First-principles data

| Compound | System | Method | Remark | Energy cost of forcing the molecule through the layer, with respect to the gas [eV] |
|---|---|---|---|---|
| adsorbed SiH4 on Si-terminated NbSi2(10-12) carrying 5.2 pre-adsorbed I per nm² | periodic surface cell of 1.53 square nanometres | optB88-vdW//rev-vdW-DF2 | a rough estimate, and no saddle | 0.27 |
| SiH3N(CH3)2 on NiSi(111) with mixed Ni/Si termination and a Me-amd precoverage of 1.9 per nm² | 1.54 nm² cell, Me-amd: N,N'-dimethylacetamidinate | RPBE//rev-vdW-DF2 | the search may have missed a lower arrangement of the layer; a rough estimate, and no saddle | -0.04 |
| SiH2Cl2 adsorbate on RuSi(110) in the CsCl structure, terminated by both Ru and Si, carrying 7.2 preadsorbed Cl per nm² | periodic surface cell of 0.97 square nanometres | optB88-vdW//rev-vdW-DF2 | a rough estimate, and no saddle | 0.17 |
| AlH(CH3)2 adsorbed on Al-terminated RuAl(100) carrying 2.5 preadsorbed C2H5C5H4 per nm² | periodic surface cell of 1.61 square nanometres | r²SCAN+rVV10//rev-vdW-DF2 | the search may have missed a lower arrangement of the layer; a rough estimate, and no saddle | 0.72 |
| AlI3 adsorbed on Al-terminated θ-CuAl2(001) precovered with 8.2 Cl per nm² | 1.46 nm² cell | rev-vdW-DF2 | a rough estimate, and no saddle | 0.17 |
| SiH2Cl2 adsorbed on Si-terminated Mo3Si(110) precovered with 8.9 Cl per nm² | 1.35 nm² cell | optB88-vdW//rev-vdW-DF2 | a rough estimate, and no saddle; the path's top lies elsewhere | 1.87 |
| Al(C2H5)3 adsorbed on the Al/Ni-terminated (110) surface of NiAl at an acetylacetonate precoverage of 2.4 nm⁻² | 1.64 nm² cell, acac: acetylacetonate | optB88-vdW//rev-vdW-DF2 | a rough estimate, and no saddle; the path's top lies elsewhere | 0.45 |
| Ti(N(CH3)2)2Cl2 adsorbed on Al-terminated γ-TiAl(110) precovered with 7.3 CH3 per nm² | periodic surface cell of 1.37 square nanometres | RPBE//rev-vdW-DF2 | a rough estimate, and no saddle; the path's top lies elsewhere | 4.54 |
| H-precovered (17.6 atoms/nm²), Si-terminated C54-TiSi2(111) with adsorbed TiCl4 | periodic surface cell of 1.36 square nanometres | rev-vdW-DF2 | the layer has a lower arrangement that the search missed; the search may have missed a lower arrangement of the layer; may include a further rebuilding of the surface; a rough estimate, and no saddle; the path's top lies elsewhere | 0.17 |